Computed values

Lu2Co3Ga9 in Cmcm, No. 63
functional: r²SCAN
energy of formation: -0.4 eV/atom

Nd2PdPtO5 in Pm
functional: r²SCAN
energy of formation: -2.3 eV/atom

Hg4Ga2Te6IBr in Pm
functional: r²SCAN+rVV10
energy of formation: -0.3 eV/atom

RuGe in Pnma, No. 62
functional: r²SCAN
energy of formation: -0.2 eV/atom

Mg4Ti2O5N in P-3m1, No. 164
functional: r²SCAN
energy of formation: -2.8 eV/atom

Rb3Ba4AgHf4Nb4O24 in P-43m
functional: r²SCAN
energy of formation: -3.1 eV/atom

Lu3SiSe2 in P-3m1, No. 164
functional: r²SCAN
energy of formation: -1.5 eV/atom

HgS2 in Pnnm
functional: r²SCAN
energy of formation: 0.0 eV/atom

NaYMgTeSe2 in R3m, No. 160
functional: r²SCAN
energy of formation: -1.7 eV/atom

Zn3Mn3GeReN8 in R3m, No. 160
functional: r²SCAN
energy of formation: -0.3 eV/atom

MnCoSn in Pmmn, No. 59, non-spin-polarized
functional: r²SCAN
energy of formation: 0.6 eV/atom

TaWC in P31m
functional: r²SCAN
energy of formation: -0.4 eV/atom